DFT results

PBEsol run on ZnCdMgO3 (#8) (remark: doubtful) finished: average high-frequency dielectric constant = 4.988
PBEsol run on Ga2InP3 (#119), -2.4% uniaxial deformation along [100] (remark: doubtful) finished: average high-frequency dielectric constant = 10.84, isotropically averaged refractive index n(λ → ∞) = 3.293
PBEsol run on Tl2KAsO4 (#121) (remark: doubtful) finished: average high-frequency dielectric constant = 5.159, isotropically averaged refractive index n(λ → ∞) = 2.271
PBE run on Cu2InScO4 (P-3m1) (remark: doubtful) finished: average high-frequency dielectric constant = 5.656, isotropically averaged refractive index n(λ → ∞) = 2.378